Computed values

compound & symmetry & system & theory & remark & result \\
\hline
Ga2Cs2Br5Cl & P1 & - & GGA-PBEsol & doubtful & cell length a 6.470 Å; mean nearest-neighbor distance dNN(Cl) 2.244 Å \\
W4Se5Te3 & P3m1 & +2% uniaxial strain along [1-100] & LDA & - & computed band-gap energy 0.35 eV \\